MgZnSSe(11$\bar{2}$0) surface (No. 160), 6.0-Å-thick slab; r²SCAN; ionisation energy 6.15 eV
HfZr$_3$S$_8$, isolated sheet; N12-SX; ionisation energy 7.03 eV
Rb$_2$PbO$_3$(110) surface (No. 62), 7.9-Å-thick slab; SCAN; ionisation energy 4.43 eV
FrLiPo (P4/nmm), (100) surface, 7.7 Å film; HSE; ionisation energy 4.18 eV
Pb$_2$CdTe$_3$(001) surface (No. 71), 19.9-Å-thick slab; r²SCAN+rVV10; ionisation energy 4.58 eV
laurionite-type SrHOI(110) surface, 9.2-Å-thick slab; GGA-PBEsol; ionisation energy 5.82 eV
neptunium triiodide (No. 63), isolated sheet, 1-layer; rVV10; ionisation energy 5.08 eV
CsPdBr$_3$(010) surface (No. 12), 16.1-Å-thick slab; rev-vdW-DF2; ionisation energy 6.14 eV
Ge$_2$Bi$_2$S$_5$ (No. 164), isolated sheet, 2 ML; r²SCAN+rVV10; ionisation energy 5.85 eV
SrSiAs$_2$(110) surface (No. 122), 12.6-Å-thick slab; N12-SX; ionisation energy 4.22 eV
zirconium tetrafluoride (No. 68), isolated sheet, 2 ML; r²SCAN+D3(BJ); ionisation energy 10.35 eV
CaOBr, Se-on-Br substitution in a sheet, 1 out of 8; HSE (remark: doubtful); ionisation energy 7.39 eV
In$_3$GaSe$_3$S (No. 26), isolated sheet, 2 ML; r²SCAN+D3(BJ) (remark: doubtful); ionisation energy 6.03 eV
LiBaBi(11$\bar{2}$0) surface (No. 194), 12.4-Å-thick slab; mBEEF; ionisation energy 3.42 eV
K2Pb2Ge2O7 (P-3), (10-10) surface, 10.0 Å film; HSE; ionisation energy 5.45 eV
Cd$_4$HgS$_4$Te(100) surface (No. 44), 4.2-Å-thick slab; r²SCAN+rVV10; ionisation energy 5.52 eV
Rb$_2$CdSnCl$_6$(10$\bar{1}$0) surface (No. 148), 4.4-Å-thick slab; TASK; ionisation energy 6.67 eV
BaMgBiH(100) surface (No. 129), 7.1-Å-thick slab; r²SCAN; ionisation energy 3.52 eV
AgInSTe(010) surface (No. 9), 8.6-Å-thick slab; MS1; ionisation energy 5.59 eV
Sn$_2$SSe$_3$ (No. 10), isolated sheet, 2 ML; DFT-LDA; ionisation energy 6.22 eV
Cd$_2$OSe(100) surface (No. 36), 5.6-Å-thick slab; GGA-PBEsol; ionisation energy 5.38 eV
CuZnGaSe$_3$(010) surface (No. 8), 5.9-Å-thick slab; HSE; ionisation energy 5.82 eV
SbGaSe$_2$Te, isolated sheet; HSE (remark: doubtful); ionisation energy 5.88 eV
VMoNbS$_6$ (No. 8), isolated sheet, 1-layer; optB88-vdW; ionisation energy 6.10 eV
V$_2$CdBr$_6$, neutral vanadium-on-Br antisite defect (next to 3 V) in a sheet, 27-atom simulation cell; HSE (remark: not the ground state; doubtful); ionisation energy 5.39 eV
Mg3ZnO4 (Cm), (010) surface, 8.2 Å film; r²SCAN+D3(BJ); ionisation energy 5.72 eV
KLiTlSb(11$\bar{2}$0) surface (No. 160), 9.4-Å-thick slab; HSE; ionisation energy 3.62 eV
CuSe2Cl (P21/c), sheet, 5 layers; r²SCAN+D3(BJ)-ATM; ionisation energy 5.71 eV
BaLaCuS3 (P21/m), (010) surface, 6.1 Å film; HSE; ionisation energy 4.53 eV
ytterbium oxybromide (No. 129), isolated sheet, 2 ML; HSE06+D3(BJ) (remark: 4f levels left out); ionisation energy 8.04 eV
GaSb (R-3m), (11-20) surface, 8.7 Å film; HSE; ionisation energy 4.82 eV [experiment: GaSb (F-43m): ionisation energy = 4.91 eV]
Ga2Se3 (C2/m), sheet, 2 layers; r²SCAN; ionisation energy 5.47 eV